Computed values

Zr5Si3N [P63/mcm]; a learned potential, quasi-harmonic to first order, on a structure that the potential relaxed and DFT didn't; αc (300 K, MLIP): 13.5 ppm/°C